{"formula": "gas-phase ligand transfer Ti(N(CH3)2)4 + SiH2I2 -> Ti(N(CH3)2)3I + SiH2IN(CH3)2", "xc": "ωB97X-D3(BJ)", "Ti-N distance (reacting bond in the first reactant) [Å]": 1.90, "Ti-N Mayer bond order (reacting bond in the first reactant)": 0.96, "Hirshfeld charge on the Ti in the first reactant [e]": 0.51, "Si-I distance (reacting bond in the second reactant) [Å]": 2.41, "Si-I Mayer bond order (reacting bond in the second reactant)": 1.18, "Hirshfeld charge on the Si in the second reactant [e]": 0.24}